First-principles data

[GGA-PBEsol] Be2ZnCdO4 (Pm, #6): shortest Be nearest-neighbour distance = 1.571 angstrom, distance from beryllium to the furthest atom in its first coordination sphere = 1.762 angstrom